Formula  Space group  System  Method  Result
Sc$_4$HfP$_5$  P6$_3$/mmc  -  r2SCAN  volume 18.6 Å³ per atom
TiSe$_2$S  P2$_1$/m  carriers: both  HSE06 with spin-orbit coupling where it matters, over all directions  electron effective mass 0.32 electron masses